Tl2Hf4C3 (#12); r²SCAN; total magnetic moment per atom: 0.0 μB/atom
hafnium titanate (#88); r²SCAN; total magnetic moment per atom: 0.0 μB/atom
W4Na15O20 (#2); r2SCAN+U; modulus of rigidity: 42 GPa; modulus of elasticity in tension: 103 GPa
Ca3SrSe4 (#65); r2SCAN+rVV10; total magnetic moment per atom: 0.0 μB/atom
LiAg24Ca7F48 (Cm); r²SCAN; average volume per atom: 16 Å³/atom
Sn3Cu2Ni (#65); r²SCAN; total magnetic moment per atom: 0.0 μB/atom
MnTaTe (F-43m); r²SCAN; bulk modulus B: 184 GPa
LaMg2TaO6 (P42/n); r²SCAN; ε_inf: 4.10; lowest zone-centre optical mode frequency: 57 1/cm; maximum phonon frequency ω_max at Γ (with NAC): 761 1/cm
InCd5Mn (#1); r²SCAN; total magnetic moment per atom: 0.0 μB/atom
CdPt3Co2 (#123); r²SCAN; bulk modulus B: 197 GPa
Cs2Th2Se5 (Cmc21), (010) surface; r2SCAN+rVV10 (remark: perhaps lowered by a distortion); E_surf: 0.5 J/m2
AlZn2AgO4 (#31); HSE06; calculated Eg: 2.3 eV